Calculated properties

According to DFT-r2SCAN, the (100) facet of tetragonal ScZrS [P4/nmm, no. 129] (7.2 Å film) has a work function of 3.28 eV.
At the optPBE-vdW level, the (100) facet of orthorhombic Zr2Zn3 [Fdd2, no. 43] (6.9 Å film) shows a work function of 3.88 eV.
At the r2SCAN+rVV10 level, the (110) facet of tetragonal Co2PtNi2 [I4/mmm, no. 139] (7.3 Å film) shows a work function of 4.94 eV.
According to optPBE-vdW, the (001) facet of orthorhombic Pu2Pt [Pnma, no. 62] (9.2 Å film) has a work function of 3.27 eV.
According to DFT (LDA), a (110)-oriented film of CrAl (about 11 Å thick) (remark: doubtful) has a work function of 4.15 eV.
At the DFT-HSE06 level, a (100)-oriented film of Sr4Sb2N (about 10 Å thick (on the ordered crystal's own axes)) shows a work function of 3.79 eV.
At the DFT-PBEsol level, the (11-20) facet of rhombohedral ScZrP2 [R-3m, no. 166] (3.7 Å film) shows a work function of 3.75 eV.
According to r2SCAN+SOC, the (100) facet of tetragonal Zr2PtSi2 [P4/mbm, no. 127] (9.5 Å film) has a work function of 3.55 eV.
At the DFT-HSE06 level, the (0001) facet of hexagonal Ta3Te4 [P6_3/m, no. 176] (8.9 Å film) shows a work function of 4.33 eV.
According to DFT-r2SCAN, the (010) facet of monoclinic NbW3Mo6 [P2_1/m, no. 11] (4.4 Å film) has a work function of 4.47 eV.
According to DFT-r2SCAN, a (010)-oriented film of ordered GaP0.5Sb0.5 (about 7 Å thick ({11-20} on the underlying hexagonal axes), with Al for the outermost Ga) has a work function of 4.60 eV.
At the rev-vdW-DF2 level, the (110) facet of tetragonal Ru3RhAl4 [P4/mmm, no. 123] (10.5 Å film) shows a work function of 5.02 eV.
At the DFT-r2SCAN level, a (11-20)-oriented film of RhPd (about 10 Å thick, with Pt for the outermost Pd) shows a work function of 5.08 eV.
According to DFT-r2SCAN, the (100) surface of LaGa2Al4 [Cmmm] (8.5 Å film) has a work function of 4.00 eV.
According to BLYP, the (110) facet of cubic RhZn [Pm-3m, no. 221] (6.3 Å film) has a work function of 4.33 eV.
According to HISS, the (101) facet of tetragonal PdFeOTe [P4/nmm, no. 129] (7.0 Å film) (remark: doubtful: this k-mesh is coarse for a metal) has a work function of 4.80 eV.
According to DFT-HSE06, the (001) facet of cubic AgAl [Fd-3m, no. 227] (6.0 Å film) has a work function of 4.32 eV.
According to DFT-HSE06, the (110) facet of tetragonal CaZrIr2 [P4/mmm, no. 123] (9.1 Å film) has a work function of 3.79 eV.
According to DFT (LDA), the (001) facet of monoclinic Ag8In2Sn [C2/m, no. 12] (12.7 Å film) has a work function of 4.55 eV.
At the BEEF-vdW level, the (110) facet of tetragonal Sc5CoAg4 [P4/mmm, no. 123] (9.2 Å film) shows a work function of 3.70 eV.
At the DFT (LDA) level, the (110) facet of tetragonal Zr2TaRh [P4/mmm, no. 123] (9.3 Å film) shows a work function of 4.17 eV.
According to r2SCAN+SOC, the (010) facet of monoclinic ordered In0.6Al0.4P [C2/m, no. 12] (5.6 Å film) has a work function of 4.64 eV.
According to DFT-PBEsol, the point defect As_Si in a sheet of SiP (1 in 32) has a work function of 4.57 eV.
At the WC level, the (100) facet of tetragonal ScZrTiAl [P4/nmm, no. 129] (10.4 Å film) shows a work function of 3.60 eV.